We ran HSE06 on MgSO4 [Pmn21] and found that its calculated band gap Eg is 7.9 eV.